Computed values

When the (11-20) face of hcp Fe (P6_3/mmc) (4.9 Å film) is calculated with PW91 (remark: doubtful), the N(E) within ~0.2 eV of EF is 2.164 states/eV per atom.
When the (001) face of Rh2Al9 (P2_1/c) (4.3 Å film) is calculated with GGA-PBEsol, the specific surface energy is 1.72 J m⁻².
When BiSbI6 (R3) is calculated with PBEsol+D3(BJ), the calculated band gap is 2.06 eV.
We ran GGA-PBE on the (0001) face of 2H-Ag (14.4 Å film) and found that its avg. NN distance rNN is 2.923 Å, its slab thickness d between the centres of the outermost atoms is 11.90 Å and its minimum nearest-neighbour distance is 2.922 Å.